Relaxed structures from a DFT study of a free-standing 2.98 nm thick (001) film of TiSi2 (Fddd); with a the shortest axis and c the longest, 14 atomic layers, with 5.1 N atoms/nm² adsorbed in an ordered layer on the top face

They can include metastable forms, forms that only their symmetry keeps from distorting, and reference structures, such as a clean host or a free molecule. Many lattices were held, and may come from another functional.

A film (1 N, 28 Si and 14 Ti atoms), relaxed in PBEsol:
43
Lattice="4.7607 0 0 -2.3597 4.1347 0 0 0 42.7" pbc="T T F"
Ti -0.004 0.006 7.567
Si 2.29 1.356 7.583
Si 0.104 2.791 7.583
Si 1.205 0.676 9.706
Ti 3.577 2.073 9.668
Si 1.188 3.469 9.706
Si 3.597 0.693 11.831
Ti 1.194 2.072 11.826
Si -1.208 3.451 11.831
Ti 2.374 0.003 13.943
Si -0.018 1.395 13.95
Si 2.406 2.745 13.95
Ti 4.748 0.002 16.067
Si 2.353 1.39 16.071
Si 0.024 2.749 16.072
Si 1.2 0.677 18.194
Ti 3.567 2.067 18.193
Si 1.175 3.458 18.194
Si 3.569 0.677 20.318
Ti 1.175 2.067 20.318
Si -1.218 3.456 20.317
Ti 2.348 0.004 22.441
Si -0.044 1.393 22.442
Si 2.382 2.748 22.444
Ti 4.705 0.006 24.567
Si 2.313 1.394 24.563
Si -0.022 2.75 24.565
Si 1.142 0.699 26.692
Ti 3.509 2.089 26.688
Si 1.116 3.478 26.687
Si 3.485 0.699 28.81
Ti 1.096 2.092 28.812
Si -1.296 3.482 28.811
Ti 2.267 0.034 30.938
Si -0.134 1.42 30.925
Si 2.297 2.778 30.935
Ti 4.615 0.027 33.049
Si -0.096 2.769 33.049
Si 2.229 1.425 33.088
Si 1.199 0.55 35.178
Ti 3.563 2.047 35.246
Si 1.007 3.535 35.189
N 0.813 2.015 36.053

A film (1 N, 28 Si and 14 Ti atoms), relaxed in PBEsol:
43
Lattice="4.7607 0 0 -2.3597 4.1347 0 0 0 42.7" pbc="T T F"
Ti -0.002 0.006 7.548
Si 2.29 1.356 7.565
Si 0.106 2.792 7.565
Ti -1.182 2.073 9.648
Si 1.207 0.676 9.687
Si 1.191 3.469 9.688
Si 3.6 0.695 11.811
Ti 1.198 2.074 11.806
Si -1.204 3.451 11.81
Ti 2.377 0.008 13.921
Si -0.015 1.401 13.928
Si 2.409 2.751 13.928
Ti -0.003 0.009 16.044
Si 2.362 1.397 16.048
Si 0.032 2.756 16.048
Si 1.208 0.688 18.17
Ti -1.185 2.078 18.169
Si 1.183 3.469 18.17
Si 3.587 0.688 20.293
Ti 1.194 2.078 20.293
Si -1.2 3.468 20.292
Ti 2.376 0.007 22.416
Si -0.018 1.397 22.418
Si 2.409 2.753 22.417
Ti -0.003 0.006 24.543
Si 2.366 1.396 24.54
Si 0.031 2.75 24.54
Si 1.215 0.678 26.666
Ti -1.18 2.066 26.665
Si 1.188 3.457 26.668
Si 3.588 0.674 28.792
Ti 1.197 2.064 28.792
Si -1.193 3.457 28.788
Si -0.013 1.38 30.916
Si 2.418 2.737 30.907
Ti 0.02 4.122 30.919
Si 2.366 1.384 33.032
Ti -2.344 4.126 33.03
Si 0.043 2.729 33.071
Si 1.267 0.604 35.173
Ti 3.473 2.095 35.232
Si 1.08 3.591 35.164
N 1.454 2.122 36.039

A film (1 N, 28 Si and 14 Ti atoms), relaxed in PBEsol:
43
Lattice="4.7607 0 0 -2.3597 4.1347 0 0 0 42.7" pbc="T T F"
Ti -0.002 0.007 7.566
Si 2.293 1.359 7.581
Si 0.104 2.79 7.581
Si 1.207 0.678 9.705
Ti -1.182 2.075 9.667
Si 1.189 3.473 9.705
Si 3.601 0.696 11.828
Ti 1.199 2.076 11.824
Si -1.204 3.455 11.829
Ti 2.378 0.01 13.94
Si -0.015 1.402 13.946
Si 2.411 2.753 13.946
Ti -0.001 0.011 16.064
Si 2.365 1.399 16.068
Si 0.035 2.758 16.068
Si 1.212 0.692 18.19
Ti -1.181 2.082 18.19
Si 1.185 3.472 18.19
Si 3.597 0.693 20.315
Ti 1.202 2.083 20.315
Si -1.193 3.473 20.316
Ti 2.381 0.019 22.44
Si -0.012 1.409 22.44
Si 2.416 2.763 22.44
Ti 0.005 0.02 24.566
Si 2.373 1.409 24.562
Si 0.039 2.766 24.563
Si 1.221 0.702 26.689
Ti -1.174 2.089 26.683
Si 1.193 3.475 26.689
Si 3.607 0.699 28.803
Ti 1.211 2.089 28.821
Si -1.185 3.48 28.803
Ti 2.391 0.024 30.908
Si -0.009 1.397 30.944
Si 2.427 2.789 30.944
Si 2.391 1.394 33.026
Si 0.03 2.793 33.023
Ti 0.012 0.028 33.155
Ti -1.151 2.064 35.112
Si 1.506 0.814 35.198
Si 0.981 3.271 35.193
N -0.004 0.056 35.495

A film (1 N, 28 Si and 14 Ti atoms), relaxed in r2SCAN:
43
Lattice="4.7607 0 0 -2.3597 4.1347 0 0 0 42.7" pbc="T T F"
Ti 4.755 0.007 7.516
Si 2.266 1.347 7.532
Si 0.124 2.802 7.532
Ti 3.575 2.074 9.608
Si 1.212 0.673 9.661
Si 1.177 3.475 9.661
Si 3.606 0.692 11.785
Ti 1.192 2.074 11.784
Si -1.221 3.456 11.785
Ti 2.371 0.006 13.902
Si -0.031 1.404 13.91
Si 2.414 2.743 13.91
Ti 4.748 0.006 16.034
Si 2.343 1.4 16.037
Si 0.033 2.747 16.037
Si 1.211 0.677 18.166
Ti 3.567 2.073 18.165
Si 1.163 3.47 18.165
Si 3.587 0.677 20.297
Ti 1.182 2.073 20.297
Si -1.222 3.469 20.297
Ti 2.36 0.005 22.427
Si -0.044 1.401 22.429
Si 2.405 2.744 22.43
Ti 4.735 0.005 24.562
Si 2.33 1.4 24.559
Si 0.019 2.743 24.559
Si 1.197 0.674 26.693
Ti 3.554 2.07 26.69
Si 1.149 3.466 26.692
Si 3.568 0.672 28.819
Ti 1.167 2.07 28.823
Si -1.235 3.465 28.823
Si -0.06 1.392 30.945
Ti 2.349 0 30.954
Si 2.392 2.737 30.954
Si 2.311 1.387 33.112
Si 0.009 2.735 33.077
Ti 2.35 4.13 33.073
Si 1.291 0.527 35.222
Si 1.085 3.514 35.228
Ti -1.12 2.02 35.273
N 0.96 1.999 36.082

A film (1 N, 28 Si and 14 Ti atoms, net moment 0.7 μB), relaxed in r2SCAN:
43
Lattice="4.7607 0 0 -2.3597 4.1347 0 0 0 42.7" pbc="T T F"
Ti 4.754 0.007 7.515
Si 2.267 1.348 7.531
Si 0.122 2.8 7.531
Ti 3.574 2.074 9.608
Si 1.212 0.672 9.66
Si 1.176 3.475 9.66
Si 3.606 0.692 11.785
Ti 1.192 2.074 11.784
Si -1.222 3.455 11.785
Ti 2.371 0.006 13.903
Si -0.031 1.404 13.91
Si 2.413 2.743 13.91
Ti 4.748 0.006 16.034
Si 2.343 1.399 16.037
Si 0.033 2.747 16.037
Si 1.21 0.677 18.166
Ti 3.567 2.073 18.166
Si 1.163 3.469 18.166
Si 3.586 0.677 20.297
Ti 1.182 2.073 20.298
Si -1.223 3.468 20.297
Ti 2.36 0.005 22.427
Si -0.043 1.4 22.429
Si 2.404 2.744 22.43
Ti 4.735 0.004 24.562
Si 2.331 1.4 24.558
Si 0.019 2.743 24.558
Si 1.197 0.674 26.693
Ti 3.554 2.07 26.69
Si 1.149 3.466 26.692
Si 3.569 0.671 28.819
Ti 1.168 2.07 28.822
Si -1.233 3.466 28.822
Si -0.061 1.392 30.945
Ti 2.349 0 30.954
Si 2.393 2.737 30.952
Si 2.312 1.389 33.11
Si 0.013 2.734 33.077
Ti 2.353 4.127 33.078
Si 1.294 0.531 35.216
Si 1.075 3.515 35.236
Ti -1.123 2.023 35.269
N 0.965 1.997 36.084

A film (1 N, 28 Si and 14 Ti atoms), relaxed in PBEsol:
43
Lattice="4.7607 0 0 -2.3597 4.1347 0 0 0 42.7" pbc="T T F"
Ti -0.004 0.007 7.566
Si 2.291 1.358 7.583
Si 0.103 2.791 7.583
Si 1.205 0.678 9.705
Ti -1.183 2.074 9.666
Si 1.189 3.471 9.705
Si 3.599 0.696 11.828
Ti 1.196 2.075 11.823
Si -1.206 3.453 11.828
Ti 2.376 0.008 13.939
Si -0.016 1.4 13.945
Si 2.408 2.75 13.945
Ti 4.753 0.008 16.061
Si 2.359 1.396 16.066
Si 0.028 2.755 16.066
Si 1.203 0.689 18.186
Ti 3.57 2.08 18.185
Si 1.178 3.469 18.186
Si 3.576 0.691 20.309
Ti 1.182 2.081 20.309
Si -1.211 3.47 20.308
Ti 2.354 0.024 22.431
Si -0.04 1.413 22.433
Si 2.388 2.768 22.435
Ti 4.718 0.026 24.558
Si 2.325 1.416 24.553
Si -0.008 2.771 24.555
Si 1.159 0.719 26.681
Ti 3.529 2.107 26.677
Si 1.135 3.494 26.679
Si 3.529 0.718 28.798
Ti 1.135 2.108 28.804
Si -1.259 3.501 28.796
Ti 2.315 0.04 30.918
Si -0.09 1.437 30.925
Si 2.356 2.794 30.922
Si 2.293 1.42 33.037
Ti 4.68 0.055 33.056
Si -0.064 2.815 33.073
Si 1.15 0.804 35.161
Ti 3.478 1.955 35.22
Si 1.176 3.283 35.153
N 2.551 0.26 36.095

A film (1 N, 28 Si and 14 Ti atoms), relaxed in r2SCAN:
43
Lattice="4.7607 0 0 -2.3597 4.1347 0 0 0 42.7" pbc="T T F"
Ti 4.755 0.009 7.523
Si 2.267 1.348 7.538
Si 0.123 2.802 7.538
Ti 3.574 2.077 9.615
Si 1.212 0.675 9.668
Si 1.176 3.478 9.668
Si 3.605 0.695 11.793
Ti 1.191 2.077 11.791
Si -1.222 3.459 11.792
Ti 2.368 0.013 13.91
Si -0.034 1.41 13.916
Si 2.411 2.75 13.917
Ti 4.743 0.014 16.04
Si 2.338 1.407 16.044
Si 0.028 2.755 16.044
Si 1.203 0.69 18.173
Ti 3.559 2.086 18.173
Si 1.155 3.482 18.172
Si 3.577 0.692 20.304
Ti 1.172 2.087 20.304
Si -1.233 3.483 20.303
Ti 2.347 0.026 22.433
Si -0.057 1.421 22.436
Si 2.391 2.765 22.437
Ti 4.722 0.027 24.568
Si 2.318 1.423 24.564
Si 0.005 2.766 24.565
Si 1.179 0.706 26.698
Ti 3.538 2.101 26.695
Si 1.134 3.495 26.697
Si 3.556 0.705 28.824
Ti 1.151 2.102 28.829
Si -1.253 3.501 28.823
Ti 2.331 0.034 30.949
Si -0.086 1.436 30.959
Si 2.383 2.782 30.956
Ti 4.69 0.049 33.097
Si 2.29 1.42 33.078
Si -0.038 2.805 33.113
Si 1.162 0.818 35.209
Si 1.176 3.275 35.205
Ti 3.488 1.96 35.26
N 2.532 0.225 36.132

A film (1 N, 28 Si and 14 Ti atoms, net moment 0.7 μB), relaxed in r2SCAN:
43
Lattice="4.7607 0 0 -2.3597 4.1347 0 0 0 42.7" pbc="T T F"
Ti 4.754 0.009 7.522
Si 2.268 1.35 7.538
Si 0.121 2.801 7.537
Ti 3.573 2.077 9.616
Si 1.211 0.676 9.667
Si 1.175 3.479 9.667
Si 3.604 0.696 11.793
Ti 1.19 2.078 11.79
Si -1.223 3.459 11.793
Ti 2.368 0.013 13.91
Si -0.034 1.411 13.917
Si 2.41 2.75 13.917
Ti 4.743 0.014 16.04
Si 2.338 1.407 16.044
Si 0.028 2.755 16.045
Si 1.202 0.69 18.173
Ti 3.559 2.086 18.173
Si 1.155 3.482 18.173
Si 3.577 0.692 20.304
Ti 1.172 2.087 20.304
Si -1.232 3.483 20.303
Ti 2.348 0.026 22.433
Si -0.056 1.421 22.435
Si 2.391 2.765 22.436
Ti 4.722 0.027 24.568
Si 2.318 1.423 24.563
Si 0.006 2.766 24.564
Si 1.18 0.705 26.698
Ti 3.538 2.1 26.694
Si 1.135 3.495 26.697
Si 3.557 0.704 28.824
Ti 1.151 2.101 28.829
Si -1.254 3.5 28.822
Ti 2.33 0.033 30.948
Si -0.086 1.436 30.96
Si 2.383 2.778 30.958
Ti 4.696 0.045 33.095
Si 2.292 1.416 33.079
Si -0.034 2.803 33.113
Si 1.155 0.827 35.222
Si 1.181 3.278 35.204
Ti 3.493 1.963 35.26
N 2.526 0.22 36.126
